Calculated properties

Q: What does r2SCAN+rVV10 give for TlAg<sub>2</sub>AsSe<sub>4</sub> (I222)?
A: The calculated band gap E<sub>g</sub> is 0.00 eV.

Q: What does r2SCAN give for Mg2Pd3Pt (Cmmm)?
A: The elastic tensor component C<sub>44</sub> is 61.6 GPa, the elastic tensor component C<sub>55</sub> is 83.5 GPa and the elastic tensor component C<sub>66</sub> is 74.5 GPa.

Q: What does r2SCAN+U give for SrMn(SeO3)2 (P21/c)?
A: The calculated smallest direct gap is 3.89 eV.

Task: estimate the r2SCAN+rVV10 result for C<sub>14</sub>H<sub>13</sub>N<sub>3</sub>O<sub>4</sub>S (P-1).
Answer: conduction-band effective mass at 8° from the a axis 5.1 m₀ and effective mass of electrons (11° from the normal to the a–c plane) 21 m₀

Q: What does r2SCAN+rVV10 give for C<sub>8</sub>H<sub>8</sub>Br<sub>2</sub> (P2<sub>1</sub>/c)?
A: The dE_g/dP is -156 meV/GPa, the calculated volume deformation potential of the band gap a<sub>V</sub> is 1.91 eV, the calculated slope of the minimum direct gap vs. ln(V/V<sub>0</sub>) is 1.49 eV and the K is 12.2 GPa.

Q: What does r2SCAN+rVV10 shifted to the HSE06 gap give for Tl<sub>5</sub>InCl<sub>6</sub> (C2/m)?
A: The calculated blueshift of the absorption onset from the bandgap is 0.03 eV, the lowest photon energy with direct absorption coefficient α<sub>dir</sub> ≥ 10 μm⁻¹ is 3.64 eV, the absorption coefficient at 589 nm from direct transitions is 0.00 per μm and the limiting efficiency of a 0.5-micrometre-thick solar cell based on the direct absorption spectrum is 8.7 %.

Q: What does r2SCAN shifted to the HSE06 gap give for KTaSiS<sub>5</sub> (P-1)?
A: The long-wavelength refractive index is 2.57, the optical dielectric constant is 6.59, the RI at 589 nm is 2.50, the double refraction at long wavelengths is 0.643, the Δn at 589 nm is 0.325 and the lowest photon energy with direct absorption coefficient α<sub>dir</sub> ≥ 1 μm⁻¹ is 1.62 eV.

Q: What does r2SCAN+rVV10 give for Fr<sub>2</sub>Zn<sub>2</sub>Se<sub>3</sub> (C2/m)?
A: The electron effective mass m<sub>e</sub>* at 10° from the (001) normal is 0.27 m₀ and the electron mass transverse to that direction is 0.18 m₀.

Task: estimate the r2SCAN result for TiP-type ZrAs.
Answer: CIELAB lightness L* 74, a* 4, color parameter b* 8 and CIELAB chroma C* 9

Task: estimate the r2SCAN result for Mg<sub>4</sub>FeRh<sub>5</sub> (P4/mmm).
Answer: local magnetic moment on Fe 3.46 μB

Q: What does r2SCAN+SOC give for HfS<sub>2</sub> (R-3m)?
A: The E<sub>g</sub> (r2SCAN+SOC) is 1.27 eV.
In the lab, HfS2 (phase not stated) shows a band gap of 1.96 eV (single crystal, 298 K, indirect, E perpendicular to c, optical transmission).

Q: What does r2SCAN give for LiCuPdO<sub>4</sub> (Imma)?
A: The largest local spin moment inside an integration sphere is 1.01 μB and the altermagnetic stabilisation energy, min E<sub>other</sub> − min E<sub>AM</sub> is -70 meV per magnetic atom.